Simulation summary

We ran GFN1-xTB (tight binding) on white tin (elemental tin) (uniaxial strain ε = -2.4% along [110]) and found that its minimum optical phonon frequency ω_min at the Γ point (imaginary modes negative) is -55.04 cm⁻¹. When HfSi3C2Ge2 (space group Cm) is calculated with PET-MAD-S 1.6 (machine-learned potential), the minimum optical phonon frequency ω_min at the Γ point (imaginary modes negative) is 81.59 cm⁻¹. When Fe2PdNi (space group P4/mmm) is calculated with MACE-MPA-0 (machine-learned potential), the minimum optical phonon frequency ω_min at the Γ point (imaginary modes negative) is 143.7 cm⁻¹. When FePd (space group P63/mmc) is calculated with EAM (force field), the minimum optical phonon frequency ω_min at the Γ point (imaginary modes negative) is 57.30 cm⁻¹. When ordered AlP0.5Sb0.5 (space group P-4m2) (ε = +2.4% along [100], all other strain components zero) is calculated with rev-vdW-DF2, the minimum optical phonon frequency ω_min at the Γ point (imaginary modes negative) is 99.97 cm⁻¹. We ran DFT (PBEsol) on ordered Ge0.25Si0.75O2 (space group Cmmm) and found that its minimum optical phonon frequency ω_min at the Γ point (imaginary modes negative) is 200.4 cm⁻¹ and its mean electronic dielectric constant ε∞ is 3.670. We ran MACE-MPA-0+D3(BJ) (machine-learned potential) on alpha-cristobalite silicon(IV) oxide (+2.25% [110]/[001] shear strain) and found that its minimum optical phonon frequency ω_min at the Γ point (imaginary modes negative) is 58.25 cm⁻¹. We ran MACE-MPA-0+D3(BJ) (machine-learned potential) on AgBiTa2O7 (space group P4/mmm) and found that its minimum optical phonon frequency ω_min at the Γ point (imaginary modes negative) is -169.7 cm⁻¹. We ran DFT (PBEsol) on Ba3HfTi2O9 (space group P4/mmm) and found that its minimum optical phonon frequency ω_min at the Γ point (imaginary modes negative) is -256.8 cm⁻¹ and its mean electronic dielectric constant ε∞ is 5.986. We ran SevenNet-l3i5 (machine-learned potential) on Sc2InN3 (space group P-3m1) (at 3 GPa) and found that its minimum optical phonon frequency ω_min at the Γ point (imaginary modes negative) is 119.1 cm⁻¹. When CdSiAs2 (space group P3m1) is calculated with PET-MAD-S 1.6 (machine-learned potential), the minimum optical phonon frequency ω_min at the Γ point (imaginary modes negative) is 51.90 cm⁻¹. We ran PET-OMat-S (machine-learned potential) on wurtzite cadmium(II) telluride (under biaxial strain of +1% in the (0001) plane) and found that its minimum optical phonon frequency ω_min at the Γ point (imaginary modes negative) is 29.40 cm⁻¹. When La3BiO4Cl4 (space group I4mm) is calculated with MACE-MPA-0 (machine-learned potential), the minimum optical phonon frequency ω_min at the Γ point (imaginary modes negative) is 76.28 cm⁻¹. When Mg2ZnO3 (space group P-6m2) (uniaxial strain ε = -1.2% along [1-100]) is calculated with DFT (PBE), the minimum optical phonon frequency ω_min at the Γ point (imaginary modes negative) is 101.9 cm⁻¹, the mean electronic dielectric constant ε∞ is 3.544 and the polarization-averaged long-wavelength refractive index is 1.883. We ran DFT (PBEsol) on ZrNbN2 (space group P-6m2) (+1% biaxial strain in the (0001) plane, other dimensions held) and found that its minimum optical phonon frequency ω_min at the Γ point (imaginary modes negative) is 155.7 cm⁻¹. We ran DFT (PBE) on Hf2Si2SeS (space group P4mm) (uniaxial strain ε = +1.5% along [001]) and found that its minimum optical phonon frequency ω_min at the Γ point (imaginary modes negative) is 92.55 cm⁻¹. When 2H-tungsten(IV) telluride (uniaxial strain ε = +1.5% along [1-100]) is calculated with rVV10, the minimum optical phonon frequency ω_min at the Γ point (imaginary modes negative) is 20.62 cm⁻¹. When HgZn3Se2Te2 (space group Pmm2) (+1.5% uniaxial strain along [100], other dimensions held) is calculated with DFT (PBEsol), the minimum optical phonon frequency ω_min at the Γ point (imaginary modes negative) is 24.76 cm⁻¹. We ran EAM (force field) on alpha-elemental magnesium ((0001) plane strained biaxially by +2%, remaining dimensions unchanged) and found that its minimum optical phonon frequency ω_min at the Γ point (imaginary modes negative) is 152.0 cm⁻¹. We ran PET-OMat-S (machine-learned potential) on TiSnSe4 (space group Cmmm) and found that its minimum optical phonon frequency ω_min at the Γ point (imaginary modes negative) is -57.53 cm⁻¹. When Sc2InAlN4 (space group C2/m) (uniaxial strain ε = +2.4% along [100]) is calculated with PET-OMat-S (machine-learned potential), the minimum optical phonon frequency ω_min at the Γ point (imaginary modes negative) is 127.6 cm⁻¹. When TaSb (space group P63/mmc) is calculated with PET-OMat-S (machine-learned potential), the minimum optical phonon frequency ω_min at the Γ point (imaginary modes negative) is 110.9 cm⁻¹. We ran MACE-MPA-0 (machine-learned potential) on Cu3HgC (space group Pm-3m) and found that its minimum optical phonon frequency ω_min at the Γ point (imaginary modes negative) is 81.04 cm⁻¹. When LaNaOS (space group P4/nmm) is calculated with DFT (PBEsol), the minimum optical phonon frequency ω_min at the Γ point (imaginary modes negative) is 58.98 cm⁻¹.